crystal; space group; case; method; remark; result
InAl7PAs7; Cm, No. 8; neutral V_Al center (site 1 of 5), 32-atom supercell, elemental reference states; PET-OMAD-S (machine-learned potential); -; defect formation energy 3.70 eV
Y3Zn2Ga; P-3m1, No. 164; -; DFT-PBEsol; -; volume 21.8 A^3/atom
chalcopyrite copper gallium sulfide; -; Sc_Cu center, 1/10 substitution; DFT-r2SCAN; doubtful; total spin moment per cell 1.926 μ_B
BaSrIrGa; Cm, No. 8; -; DFT-PBEsol; -; Debye characteristic temperature from elastic data 106.3 K